{"formula": "Y4GaTeSe2", "sg": "P2/m", "xc": "r2SCAN+rVV10", "Te 5s electron count per atom (filled states)": 1.6, "Te 5s-band center vs. EF (occupied states) [eV]": -12.71, "Te 5p electron count per atom (filled states)": 4.5, "Te 5p-band center vs. EF (occupied states) [eV]": -4.31, "Se 4p electron count per atom (filled states)": 4.6, "Se 4p-band center vs. EF (occupied states) [eV]": -4.75}
{"formula": "Mg2Ni3Al", "sg": "R-3m", "xc": "r2SCAN", "bare conduction-electron plasma energy Ep [eV]": 3.96, "unscreened plasma energy (minimum over polarisation directions) [eV]": 3.35, "lowest plasmon excitation energy [eV]": 15.46, "Q_LSP (−ε′/ε″) at 633 nm": 0.59, "solar absorptance of an opaque sample [%]": 35, "luminous transmittance T_lum for a 10 nm thin film [%]": 31}
{"formula": "Li4PbPdO6", "sg": "C2", "xc": "r2SCAN", "Pb 6s electron count per atom (filled states)": 0.9, "normalized first moment of the occupied Pb 6s projected density of states about the VBM [eV]": -6.89, "Pb 6p electron count per atom (filled states)": 0.9, "normalized first moment of the occupied Pb 6p projected density of states about the VBM [eV]": -3.70, "Pd 4d electron count per atom (filled states)": 7.9, "normalized first moment of the occupied Pd 4d projected density of states about the VBM [eV]": -3.46}
{"formula": "Co3Mn3Nb2O16", "sg": "P1", "xc": "r2SCAN+U", "E_f [eV per atom]": -1.85}